Calculated properties

DFT (PBEsol) predicts that Co (P63/mmc) (under a constant hydrostatic tension of 2 GPa, in shear on (0001) along [1-100], other stresses relaxed, stress and strain counted from the hydrostatic state) has a strain enthalpy (at 1.4% shear strain) of 0.7 meV/atom, a strain enthalpy (at 3.5% shear strain) of 4.3 meV/atom, a strain enthalpy (at 7% shear strain) of 16.7 meV/atom, a strain enthalpy (at 8.8% shear strain) of 25.0 meV/atom, a strain enthalpy (at 9.3% shear strain) of 27.8 meV/atom and a strain enthalpy (at 10.5% shear strain) of 33.8 meV/atom.
DFT (r2SCAN) predicts that NiAl (Pm-3m) (under a constant hydrostatic tension of 2 GPa, in tension along [100], other stresses relaxed, stress and strain counted from the hydrostatic state) (remark: past the first instability in r2SCAN) has a strain enthalpy (at 55% tensile strain) of 663.0 meV/atom, a strain enthalpy (at 57.5% tensile strain) of 723.9 meV/atom, a strain enthalpy (at 60% tensile strain) of 785.2 meV/atom, a strain enthalpy (at 62.5% tensile strain) of 846.4 meV/atom, a strain enthalpy (at 65% tensile strain) of 907.1 meV/atom and a strain enthalpy (at 67.5% tensile strain) of 966.7 meV/atom.
DFT (r2SCAN) predicts that GaSb (F-43m) (under a constant hydrostatic pressure of 4 GPa, in shear on (111) along [11-2], other stresses relaxed, stress and strain counted from the hydrostatic state) has a strain enthalpy (at 21% shear strain) of 83.5 meV/atom, a strain enthalpy (at 24.5% shear strain) of 105.8 meV/atom, a strain enthalpy (at 26.3% shear strain) of 117.7 meV/atom, a strain enthalpy (at 28% shear strain) of 128.5 meV/atom, a strain enthalpy (at 29.8% shear strain) of 139.8 meV/atom and a strain enthalpy (at 31.5% shear strain) of 150.9 meV/atom.